r2SCAN predicts that Y3Au2Ga7 in Cmmm, #65 has a reflectivity (450 nm) of 56 %, a reflectivity (550 nm) of 59 %, a reflectivity (633 nm) of 60 % and a reflectivity (650 nm) of 60 %.

r2SCAN predicts that thermessaite (K2Al(SO4)F3) has an elastic modulus c44 of 17.1 GPa, an elastic modulus c55 of 18.6 GPa and an elastic modulus c66 of 18.8 GPa.

r2SCAN predicts that GdS in Fm-3m has an average Bader volume of Gd of 17.5 Å^3 and an average Bader volume of S of 26.1 Å^3.

r2SCAN+rVV10 predicts that C4H10N4O2 in C2/c, #15 has an average partial charge on carbon by Bader partitioning of 0.31 e, an average partial charge on hydrogen by Bader partitioning of 0.08 e, an average partial charge on oxygen by Bader partitioning of -0.58 e and an average partial charge on nitrogen by Bader partitioning of -0.23 e.

r2SCAN predicts that Ta5VW6 in Immm, #71 has an average partial charge on tantalum by Bader partitioning of 0.67 e, an average partial charge on vanadium by Bader partitioning of 0.83 e and an average partial charge on tungsten by Bader partitioning of -0.70 e.

r2SCAN+rVV10 predicts that Ra5TeS4 in C2/m has an average volume per atom of 37.8 Å³/atom.

r2SCAN+rVV10 predicts that TlHIBr in R3m, #160 has a conduction-band density-of-states effective mass of 0.84 m_e, an effective density of states in the conduction band at 300 K of 1.9e+19 cm⁻³, an energy difference between the first and second conduction bands of 1.43 eV, a valence-band hole effective mass of 2.7 m_e, a m*_DOS,h of 11 m_e and an effective DOS Nv (T = 300 K) of 8.6e+20 cm⁻³.

r2SCAN gives TiRhZnIn in F-43m, #216 an average partial charge on titanium by Bader partitioning of 1.34 e, an average partial charge on rhodium by Bader partitioning of -1.40 e, an average partial charge on zinc by Bader partitioning of -0.14 e and an average partial charge on indium by Bader partitioning of 0.20 e.

r2SCAN predicts that ScZrAs2 in R-3m, #166 has a dip position in the reflection spectrum of 750 nm and a reflectance at the local minimum of the reflection spectrum of 33 %.

r2SCAN gives CaY3Pd12 in P4/mmm, #123 a real permittivity ε′ at 633 nm of 11 and an Im(ε) at 633 nm of 13.

r2SCAN gives Ti3Rh2Pt2 in C2/m a bare plasma frequency ωpl of 2.74 eV, an rms Fermi velocity ⟨v_F²⟩^(1/2) of 2.37 ×10⁵ m/s, a figure of merit ρ0λ of 17.8 ×10⁻¹⁶ Ω m², a ħω_p,min of 2.52 eV, a maximum Drude plasma frequency of 2.98 eV and a ρ0λ along the best axis of 15.9 ×10⁻¹⁶ Ω m².

r2SCAN+rVV10 gives RbBaTaS4 in Pnma a centre of gravity of the occupied S 3p states with respect to the top of the valence band of -1.84 eV.